Calculated properties

r²SCAN+rVV10 predicts that a single W adatom on TiN(111), with a full layer of O in the places of the next N (remark: an idealized termination) has a distance to the nearest O atom (at the easiest hop's saddle) of 1.80 Å, a height above the clean surface's outermost atom (at the easiest hop's saddle) of 1.03 Å, a Bader charge (at the easiest hop's saddle) of 1.07 e and a magnitude of its Hirshfeld spin moment (at the easiest hop's saddle) of 0.87 μB. r²SCAN+rVV10//rev-vdW-DF2 predicts that the reaction cyclo[C(C)CCHCHCH]* → cyclo[CCCHCHCH]* + C* on Al/Ni-terminated NiAl(110) (remark: not checked against measurements) has a reaction energy (each species adsorbed separately) of 0.07 eV. HSE06 predicts that a Fe interstitial defect (Fe_{i}) in baddeleyite (ZrO2) (remark: a lower state may be missing; this method missed its lab check on levels) has an emission width at 300 K (electron capture at charge +3) of 0.81 eV. LDA on r²SCAN+rVV10 geometries gives a gallium vacancy located in the (21-30) 180° domain wall of wurtzite-structure GaN (kinked IDB*, kink spacing 2½ cells, migrating by kink motion, charge state -3, one defect per 87 Å² of wall) (remark: not checked against measurements) a barrier for the same area of wall without the defect of 1.146 eV. r²SCAN predicts that 3C-SiC (F-43m) with B on 3.12% of the C sites (1.5×10²¹ cm⁻³) (periodic array of neutral dopants, at the undoped r2SCAN lattice, no spin-orbit coupling) (remark: the same calculation in HSE06 missed its lab check; the mass is rough, as the band is strongly mixed) has an optical effective mass of the holes of 0.730 m_e and a unscreened plasma energy of 1.69 eV. PBEsol ΔSCF on HSE06 geometries predicts that an O atom (bonded to 2 Si at 1.61 to 1.62 Å with an angle of 156°; 3.7 Å from the defect's centre; 2.1 Å into the amorphous SiO2 from the interface) at a Si dangling bond (backed by three Si) (charge 0; spin moment 1 μB; 0.9 Å into the Si from the interface) in a stack of SiO2 on Si(001) under 1.5% biaxial tension (remark: atoms' shifts narrowly missed their lab check; one small model of the interface) has an initial-state part of the O 1s shift (relative to the same atom without the defect) of 0.02 eV and a final-state (screening) part of the O 1s shift (relative to the same atom without the defect) of -0.02 eV. rev-vdW-DF2 predicts that CH3N(CH3)CH2C(CH3)O* + O* → CH3N(CH3)CH2C(CH2)O* + OH* on Cu(111) has a C-H distance in the transition state (breaking bond) of 1.38 Å, a H-O distance in the transition state (forming bond) of 1.24 Å, a magnitude of the transition state's imaginary frequency (rigid slab) of 1088 cm-1, a net Bader charge on the adsorbate in the transition state of -1.06 e and a zero-point correction to the forward barrier of -0.11 eV. PBEsol + defect scattering theory gives substitutional Cl (Cl_Si) in the off-centre configuration in NiSi2 in Fm-3m, No. 225 (remark: not checked against measurements; the real crystal may never be dilute in its defects) a residual resistivity in the dilute limit of 22.8 μΩ cm per at.%.